DFT results

[LAK on r²SCAN geometries] a-In-Zn-O (cation ratio In:Zn = 2:1), Zn atom (bonded to 4 O; 3.53 Å from the defect) at interstitial H (charge -1; as a hydroxyl; nearest metals Zn at 2.4 Å, Zn at 2.6 Å, In at 2.7 Å, In at 2.8 Å and In at 2.8 Å) (remark: such values missed their lab check; a learned potential made the glass; it may ionize in a larger cell; metals trap two of the electrons, and in HSE06 such forms are almost never as stable as charge +1): C_Q(⁶⁷Zn) = 17.9 MHz
[LAK on r²SCAN geometries] a-In-Zn-O (cation ratio In:Zn = 1:5), Zn atom (bonded to 4 O; 3.72 Å from the defect) at an O vacancy (charge 0; the missing O was bonded to 2 In and 2 Zn; nearest metals In at 1.2 Å, Zn at 2.0 Å, In at 2.5 Å, Zn at 2.7 Å and Zn at 3.6 Å) (remark: such values missed their lab check; a learned potential made the glass): C_Q(⁶⁷Zn) = 9.0 MHz
[LAK on r²SCAN geometries] a-Ga-Zn-O (cation ratio Ga:Zn = 1:5), Zn atom (bonded to 4 O; 2.56 Å from the defect) at an O vacancy (charge 0; the missing O was bonded to 1 Ga and 3 Zn; nearest metals Ga at 1.6 Å, Zn at 1.7 Å, Zn at 2.6 Å, Zn at 2.8 Å and Ga at 3.2 Å) (remark: such values missed their lab check; a learned potential made the glass): C_Q(⁶⁷Zn) = 35.4 MHz
[LAK on r²SCAN geometries] amorphous indium gallium zinc oxide with an atomic ratio of In:Ga:Zn = 1:1:4, Zn atom (neighbours O at 1.85, 1.86 and 2.01 Å; nearest metal Zn at 2.86 Å; 2.15 Å from the defect) at an O vacancy (charge +2; the missing O was bonded to 1 In and 3 Zn; nearest metals Zn at 1.8 Å, Zn at 2.0 Å, Zn at 2.2 Å, In at 2.4 Å and Ga at 3.5 Å) (remark: such values missed their lab check; a learned potential made the glass; the sign means little, as η is near 1): C_Q(⁶⁷Zn) = 45.0 MHz, asymmetry η_Q of the quadrupole coupling tensor = 0.90
[HSE06 on r²SCAN geometries] amorphous Ga-Zn oxide (Ga:Zn = 1:1), Zn atom (bonded to 4 O; 3.90 Å from the defect) at an O vacancy (charge +2; the missing O was bonded to 2 Ga and 1 Zn; nearest metals Ga at 2.0 Å, Ga at 2.4 Å, Zn at 2.7 Å, Ga at 3.5 Å and Ga at 3.7 Å) (remark: such values missed their lab check; a learned potential made the glass): C_Q(⁶⁷Zn) = 5.2 MHz
[HSE06 on r²SCAN geometries] amorphous indium gallium zinc oxide with an atomic ratio of In:Ga:Zn = 5:1:6, Zn atom (bonded to 4 O; 3.75 Å from the defect) at an O vacancy with one H 2.1 Å away (charge -1; as H on metal; the missing O was bonded to 2 In and 2 Zn; the metals nearest to the vacant site are In at 1.4 Å, Zn at 2.2 Å, Zn at 2.6 Å, Zn at 2.7 Å and In at 2.7 Å) (remark: such values missed their lab check; a learned potential made the glass; the structure isn't a minimum in HSE06; it may ionize in a larger cell; metals trap two of the electrons, and in HSE06 such forms are almost never as stable as charge +1): C_Q(⁶⁷Zn) = 15.5 MHz
[HSE06 on r²SCAN geometries] amorphous In-Zn oxide (In:Zn = 1:3), Zn atom (bonded to 5 O; 3.51 Å from the defect) at interstitial H (charge +1; as a hydroxyl; nearest metals Zn at 2.3 Å, Zn at 2.5 Å, In at 2.8 Å, In at 2.8 Å and In at 3.0 Å) (remark: such values missed their lab check; a learned potential made the glass; includes a lasting rearrangement of the glass): C_Q(⁶⁷Zn) = 7.3 MHz
[DFT-r2SCAN] amorphous In-Ga-Zn oxide (In:Ga:Zn = 1:2:1), Zn atom (bonded to 4 O at 1.90 to 2.03 Å), defect-free, quenched sample 8 (remark: such values missed their lab check; a learned potential made the glass): C_Q(⁶⁷Zn) = 29.4 MHz, asymmetry η_Q of the quadrupole coupling tensor = 0.41
[LAK on r²SCAN geometries] a-In-Zn-O (cation ratio In:Zn = 1:1), Zn atom (bonded to 4 O; 3.23 Å from the defect) at an O vacancy holding one H (charge -1; as H on metal; the missing O was bonded to 3 In; nearest metals In at 2.1 Å, In at 2.2 Å, In at 2.3 Å, Zn at 3.1 Å and Zn at 3.2 Å) (remark: such values missed their lab check; a learned potential made the glass; it may ionize in a larger cell; metals trap two of the electrons, and in HSE06 such forms are almost never as stable as charge +1): C_Q(⁶⁷Zn) = 18.7 MHz
[DFT-r2SCAN] amorphous indium gallium zinc oxide with an atomic ratio of In:Ga:Zn = 1:3:2, Zn atom (bonded to 4 O; 2.81 Å from the defect) at an O vacancy (charge +2; the missing O was bonded to 2 Ga; nearest metals Ga at 1.6 Å, Ga at 2.7 Å, Zn at 2.8 Å, Ga at 3.1 Å and In at 3.5 Å) (remark: such values missed their lab check; a learned potential made the glass; includes a lasting rearrangement of the glass): C_Q(⁶⁷Zn) = 24.2 MHz, asymmetry η_Q of the quadrupole coupling tensor = 0.69
[HSE06 on r²SCAN geometries] amorphous In-Zn oxide (In:Zn = 1:2), Zn atom (bonded to 5 O; to 4 O without the defect; 3.92 Å from the defect) at interstitial H (charge -1; as H on metal; nearest metals Zn at 1.6 Å, In at 1.8 Å, Zn at 2.4 Å, Zn at 2.9 Å and Zn at 3.1 Å) (remark: such values missed their lab check; a learned potential made the glass; usually not the lowest form at this charge; the sign means little, as η is near 1): C_Q(⁶⁷Zn) = -24.7 MHz
[HSE06 on r²SCAN geometries] amorphous indium gallium zinc oxide with an atomic ratio of In:Ga:Zn = 1:3:6, Zn atom (bonded to 4 O; 3.77 Å from the defect) at an O vacancy holding one H (charge +1; as H on metal; the missing O was bonded to 1 Ga and 3 Zn; nearest metals Ga at 1.7 Å, Zn at 2.0 Å, Zn at 2.1 Å, Zn at 2.6 Å and Zn at 3.4 Å) (remark: such values missed their lab check; a learned potential made the glass): C_Q(⁶⁷Zn) = 15.2 MHz